{"formula": "AuTlBr4", "sg": "C2/m", "case": "sheet, 3 layers", "xc": "HSE06", "valence band maximum below the vacuum level [eV]": 7.3}
{"formula": "ScInS2", "case": "(11-20) film, about 7 Å thick (on the ordered crystal's own axes)", "xc": "HSEsol", "calculated bandgap energy [eV]": 1.4}
{"formula": "HfZr3Se8", "sg": "R-3m", "case": "neutral zirconium self-interstitial, 24-atom cell", "xc": "r2SCAN+D3(BJ)", "greatest distance moved by any host atom [Å]": 0.108}
{"formula": "K2NiF4-type Ba2SnO4", "case": "tin-site silicon, 1 in 5", "xc": "HSE06", "substitutional energy [eV]": -2.1}
{"formula": "In2W3O12", "sg": "Pbcn", "case": "(100) slab, 13.5 Å film", "xc": "PET-MAD-S 1.6 (machine-learned potential)", "γ_surf [J m-2]": 0.4}
{"formula": "Ti2Ni", "sg": "Fd-3m", "case": "nickel-site gallium, 1 in 8", "xc": "HSE06", "substitutional energy [eV]": 0.2}
{"formula": "BaRuSbO6", "sg": "P312", "xc": "PBEsol+DMFT", "largest paramagnetic-state d-shell local moment at long times [μB]": 2.416, "max. instantaneous d moment [μB]": 2.724}
{"formula": "PdNb2S2Se4", "sg": "C2/m", "case": "neutral selenium vacancy defect (next to 2 Nb and 1 Pd), 27-atom cell, from the pure elements", "xc": "r2SCAN", "remark": "doubtful: it includes the strain energy of another functional's geometry", "formation energy E_f [eV]": 2.4}